Calculated properties

Calculations on trigonal LiNaTe2Zn in P3m1 with HSE06 yield an E_f of -0.91 eV per atom.
Calculations on As substituting for S (site 2 of 8) in Hf4ZrS8Te2 in P3m1 (1 in 24) with rev-vdW-DF2 yield a near-Fermi-level density of states (DOS, window half-width ≈ 0.4 eV) of 0.221 states/eV per atom.
Calculations on the rhombohedral Cu7In6 (10-11) surface in R-3m (slab thickness = 4.4 Å) with PBEsol yield a surface energy γ of 0.93 J/m^2.
Calculations on Bi substituting for Pt in Rb2PtTe2 in C2/m (1 in 7) with PBEsol yield a calculated largest energy gap near the Fermi level of 0.605 eV and a calculated HOMO-LUMO gap of 0.095 eV.
Calculations on tetragonal BiGaPt2Zr2 in I-42d with PBEsol yield a hole effective mass mh* harmonically averaged over directions of 0.506 m_0.
Calculations on a neutral O interstitial in PbC4O4 in I41/amd (36-atom cell) with rev-vdW-DF2 (remark: doubtful) yield a calculated largest energy gap near the Fermi level of 2.365 eV.
Calculations on a neutral Cr vacancy (site 2 of 2) in Ba3Cr2S6 in R-3c (44-atom cell, from the pure elements) with HSE06 (remark: not the ground state; doubtful: it includes the strain energy of another functional's geometry) yield an E_f of 6.97 eV.
With PBEsol, we obtain for the (110) surface of HfZr2NbN4 in P4/mmm (6.7 Å film) a surface energy γ of 1.63 J/m^2.